Calculated properties

When Ge-Ge bond cleavage in Ge(OH)2F-GeH3 (a cluster model of germanium) by HF2⁻ in aqueous solution (1 M etchant, 3 more waters treated explicitly, associative channel) is calculated with r2SCAN-D4/SMD//B3LYP-D4 (remark: this method missed its lab check; in ωB97M-V/SMD it lies below a neighboring minimum, so is no barrier from that side), the Gibbs energy of the fourth transition state relative to the separated reactants (H transfer, 25 °C) is 98.4 kJ/mol.